Computed values

Calculations on the Al(B) defect in B1 Fe2 Rh6 in Fm-3m (substituted fraction x = 1/4) with PBEsol yield a mean density of states in a window of roughly ±0.4 eV centred on E_F of 0.950 states/eV per atom, a spin polarization near the Fermi level of -6.44 %, a total spin magnetic moment of the cell of 32.94 μ_B and a maximum site-projected spin moment of 3.302 μ_B. With PBEsol, we obtain for the (101) surface of Tl2SeCl2Br4 in I4/m (17.4 Å film) a computed minimum direct energy gap of 1.876 eV. Calculations on Mg1 Ni2 Zr1 in Amm2 with PBEsol yield a lowest optical phonon frequency at Γ (imaginary shown as negative) of 138.9 cm^-1. Calculations on the (10-10) surface of V2 W7 in P-3m1 (film thickness 15.2 Å) with r2SCAN yield an average nearest-neighbor distance of 2.624 Å, a height difference between the highest and lowest nuclei in the film of 13.76 Å and a minimum interatomic distance of 2.451 Å.